PBEsol on HSE06 geometries predicts that a Ti_Hf center in monoclinic hafnium(IV) oxide (space group P21/c, no. 14) (charge -2, spin 1, about C1 symmetry, nucleus: O with 3 Hf at 2.10 to 2.18 Å and 1 Ti at 2.25 Å, 2.25 Å from the atom with the most spin) has an isotropic ¹⁷O hyperfine coupling a of 2.50 MHz, an axial ¹⁷O hyperfine coupling b (A∥ = a + 2b) of -1.19 MHz and a net spin on the atom (in its Voronoi cell) of 0.043 electrons.

DD-PBE0 on HSE06 geometries predicts that the (C_O–V_O) defect complex in monoclinic gallium sesquioxide (charge +1, spin 1/2, on the O site with 3 Ga at a mean 1.91 Å and the O site with 4 Ga at a mean 2.01 Å, about Cs symmetry, nucleus: Ga with 3 O at 1.87 to 1.89 Å and 1 C at 1.94 Å, 1.94 Å from the atom with the most spin) (remark: this charge is never the stable one; the isotropic part lacks core polarization) has an isotropic ⁶⁹Ga hyperfine coupling a of -117 MHz and an axial ⁶⁹Ga hyperfine coupling b (A∥ = a + 2b) of 11.0 MHz.

HSE06 gives the (P_Si–V_Si) defect complex in alpha-quartz silicon(IV) oxide (space group P3221, no. 154) (charge 0, spin 1/2, about C1 symmetry, nucleus: O with 1 O at 1.33 Å and 1 Si at 1.69 Å, part of the defect, 1.33 Å from the atom with the most spin) an isotropic ¹⁷O hyperfine coupling a of -25.4 MHz, an axial ¹⁷O hyperfine coupling b (A∥ = a + 2b) of -48.9 MHz, a quadrupole coupling eQVzz/h of ¹⁷O of -12.9 MHz, a field-gradient asymmetry η of 0.22, a net spin on the atom (in its Voronoi cell) of 0.257 electrons and a net s spin on the atom (in its PAW sphere) of 0.004 electrons.

PBEsol predicts that (10-11)/(10-11) symmetric tilt interface with common [1-210] axis between two grains of hcp Re (remark: the same calculation in r2SCAN missed its lab check) has a grain boundary energy of 0.393 J/m².

r²SCAN ΔSCF on r²SCAN+rVV10 geometries gives a C atom (bonded to H, 2 C and Co; one of 5 alike) of intact adsorbed CoCp(CO)2 on bare Ru(0001) (coverage 0.99 per nm²) (remark: its lab check passed, but had no case like this; at best metastable, as a reacted form is lower) a core-level C 1s binding energy (from the Fermi level, calibrated to one measured line) of 284.44 eV.

PBEsol gives (Zn, F) co-doped anatase TiO2 (1 Zn_Ti + 2 F_O in 8 f.u.) (most stable of the configurations tested, unstressed P-42m structure, axes as in ideal anatase with a ≤ b, single-domain constant-strain values at 0 K) (remark: the same calculation in r2SCAN+rVV10 missed its lab check) a permittivity between fields of ±1 MV/cm (along b) of 60.0, a polarization induced by 1 MV/cm (along b) of 5.22 μC/cm² and an energy density stored at 1 MV/cm (along b) of 2.55 J/cm³.

r²SCAN+rVV10 gives SiH2Cl2/fluorinated rutile-TiO2(110) (F_t 5.2 nm⁻², F_br 5.2 nm⁻²) (molecular adsorbate, areal density 0.87 nm⁻²) (remark: not checked against measurements; depends on the slab's thickness; the surface is metastable, as it has a lower form; at best metastable, as a reacted form is lower in r2SCAN+rVV10) an adsorption energy (negative if bound) of -0.34 eV.

HSE06-D3//r²SCAN+rVV10 gives trisilylamine adsorbed on bare Ge(100), with buckled dimers (p(2×2)) (molecular adsorbate, areal density 0.78 nm⁻²) (remark: the same calculation in r2SCAN+rVV10 missed its lab check; at best metastable, as a reacted form is lower in r2SCAN+rVV10) an adsorption energy (negative if bound) of -1.11 eV.

r²SCAN+rVV10//rev-vdW-DF2 predicts that detachment of acac from SiH in SiHOC(CH3)(CHC(CH3)(O))* on Mo(321), with both fragments remaining adsorbed (acac: acetylacetonate) (remark: the same calculation in rev-vdW-DF2 missed its lab check; no saddle, as the path falls straight to the products) has an energy of the proposed path's top above the adsorbed reactant of 0.10 eV.

r²SCAN+SOC predicts that Cu2CaGe2 (space group I4/mmm, no. 139) (r2SCAN-relaxed structure) has a mean Fermi velocity of 9.14 ×10⁵ m/s.

PBEsol gives a (001) superlattice of perovskite SrTiO3 and BaZrO3 (1 and 1 cation planes in turn, stress-free, space group Pc, pseudocubic axes a ≤ b) (remark: not checked against measurements; the cell is polar, so this may be a frozen ferroelectric's response; omits the quantum motion that keeps real SrTiO3 non-polar) an ionic polarization from formal charges of 18.3 μC/cm².

LDA on r²SCAN+rVV10 geometries predicts that a slab model of the tetragonal ZrO2 (101) surface (P42/nmc, free-standing, 6 cation layers) (indexed on a 3.6 × 3.6 × 5.2 Å cell, bare, doped with 1 Si for Zr per 45 Å² cell, dopants in the outermost cation layer) (remark: the same calculation in r2SCAN+rVV10 missed its lab check) has a segregation energy from the film's middle (negative if favorable) of -0.005 eV per Si.

binary-encounter-Bethe (BEB) theory on Hartree-Fock orbitals with an ωB97M-V threshold gives gaseous Ru(CO)(PF3) (name: carbonyl(trifluorophosphine)ruthenium) (remark: not checked against measurements; Hartree-Fock's electronic state may differ from DFT's; a ground state's spin is unsure) a total electron-impact ionization cross section at 50 eV of 12.1 Å², a total electron-impact ionization cross section at 70 eV of 13.4 Å², a total electron-impact ionization cross section at 100 eV of 13.7 Å², a total electron-impact ionization cross section at 200 eV of 11.9 Å², a total electron-impact ionization cross section at 500 eV of 7.53 Å² and a total electron-impact ionization cross section at 1000 eV of 4.71 Å².

PBEsol gives Ta lattice sites left vacant at random in tantalum(IV) carbide (space group Fm-3m, no. 225) (concentration 6% on the tantalum sublattice, 2.9 per 100 sites overall) a density of states at the Fermi level of 0.27 states/(eV atom).

PBEsol on r²SCAN+rVV10 geometries predicts that an unsupported 6-cation-layer (011) slab cleaved from ferroelectric o-ZrO2 (Pca21) (Ps along c, 1 × (OH⁻ on the + face, H⁺ on the − face) adsorbed per cell of area 38 Å²) (remark: not checked against measurements; rough, as the bare film leaves this phase) has an energy change from the bare film (per pair of charges put on the faces, taking up H2O, negative if favorable) of -0.425 eV.

CCSD(T)//ωB97X-D3(BJ) gives the gas-phase dissociative ionization e⁻ + ReO2H → Re(O)H + O⁺ + 2 e⁻ (remark: not checked against measurements; a ground state's spin is unsure) a thermochemical threshold energy at 0 K of 20.27 eV.

CCSD(T)//ωB97X-D3(BJ) gives the MoO2H + H⁺ + 2e⁻ channel in the electron ionization of gas-phase MoO2H2 (remark: not checked against measurements; some of this molecule's thresholds have a large triples correction) a thermochemical threshold energy at 0 K of 16.64 eV.

optB88-vdW//rev-vdW-DF2 gives *BHCl → *BH + *Cl over Ir(111) (remark: not checked against measurements) a reaction energy (each species adsorbed separately) of -0.54 eV.

r2SCAN gives an O atom (bonded to 2 In, 1 Ga and 1 Zn; 2.99 Å from the defect) at interstitial H (charge -1; as H on metal; nearest metals Zn at 1.7 Å, Zn at 1.7 Å, Ga at 2.8 Å, Zn at 3.0 Å and In at 3.1 Å) in amorphous 5:1:6 indium-gallium-zinc oxide (remark: such values missed their lab check; a learned potential made the glass; usually not the lowest form at this charge) a quadrupole coupling C_Q of ¹⁷O of 3.16 MHz and a field-gradient asymmetry η of 0.73.

harmonic transition-state theory on optB88-vdW//rev-vdW-DF2 predicts that the reaction Hf(NH2)Cl2* → Hf(NH2)Cl* + Cl* on Hf/N-terminated HfN(100) (remark: the same calculation in rev-vdW-DF2 missed its lab check on barriers; the program warned about an electronic state) has a log10 of the backward rate constant in s⁻¹ (300 °C, per site at unit coverages) of 8.8.

optB88-vdW//rev-vdW-DF2 gives CH3C(CH3)CH3/TiN(100) with mixed N/Ti termination (remark: the same calculation in rev-vdW-DF2 missed its lab check) a formation energy (against CH4(g) and H2(g)) of 2.16 eV.

HISS predicts that the oxygen vacancy (V_O) with adjacent lanthanum-for-hafnium substitution (2 La for 2 Hf) near the interface of amorphous InGaZn4O7 with amorphous HfO2 (0.2 Å into the a-HfO2 from interface 1) (remark: one site in one model; the same calculation in HSE06 missed its lab check) has a transition level above valence band of amorphous InGaZn4O7 (+2/0) of 2.15 eV.

HSE06 predicts that a V_Si center in 4H-carborundum (space group P63mc, no. 186) (4H, charge state -1, S = 3/2, hexagonal Si site, approximately C_3v symmetry) (remark: such values missed their lab check; not corrected for spin contamination; values under 150 MHz may be the supercell's) has a zero-field splitting D (spin-spin part only) of 12 MHz and a size of the zero-field splitting E (spin-spin part only) of 0.00 MHz.

LAK predicts that hexagonal Nb5Ge3 (r2SCAN-relaxed structure) has a product ρλ of resistivity and mean free path (constant mean free path, along a) of 35.3 ×10⁻¹⁶ Ω m², a product ρλ of resistivity and mean free path (constant mean free path, along c) of 20.7 ×10⁻¹⁶ Ω m² and a product ρλ of resistivity and mean free path (constant mean free path, from the conductivity's mean over directions) of 28.6 ×10⁻¹⁶ Ω m².